First-principles data

When Na on V's site in V2N (P-31m) is calculated with r2SCAN, the Bader charge of Na is 0.76 e, the magnetic moment of Na is 0 μB, the relaxation volume is 4.5 Å³ and the shortest Na-N distance is 2.10 Å.